First-principles data

crystal; space group; case; theory; remark; result
LaRu2Si2N; I4/mmm; (100) surface, 8.1 Å slab; r²SCAN; doubtful; N(E) within ~0.2 eV of E_F 0.476 states/eV per atom
Ba2SrRu3O9; R-3m; -; DFT-LDA; doubtful: it includes the strain energy of another functional's geometry; heat of formation -2.35 eV per atom
SrNi2Si2N; I4/mmm; (100) surface, 9.5 Å slab; HSE; -; E_vac − E_F 3.36 eV
ThIrSi3; I4mm; (100) surface, 4.2 Å slab; HSE; -; N(E) within ~0.2 eV of E_F 0.394 states/eV per atom
FrCuO2; Cmcm; -; HSE; doubtful; average electron effective mass 1.40 m_0
NiAs-type IrSn; -; (110) surface, 10.4 Å slab; HSE; -; theoretical electronic band gap 0.00 eV
CuSO3; C2/m; selenium-for-oxygen substitution (SeO) (2-fold site), substitution level 1/18; rVV10; -; substitution energy E_sub 2.50 eV
RbMg4Sb3; P4/mmm; neutral antimony monovacancy (VSb) (8-fold site), 32 atoms per supercell; PBEsol+D3(BJ); doubtful: the moment doesn't fit the electron count, so bands are partly filled on this k-mesh; "net spin magnetic moment per cell 0.860 μ_B; max. atomic spin moment m_s 0.031 μ_B"